DFT results

At the ωB97M-V//ωB97X-D3(BJ) level, the unimolecular decomposition SF2Cl⁻ → F + SFCl⁻ in vacuum (remark: not checked against measurements) shows a ΔE_diss(0 K) of 3.85 eV.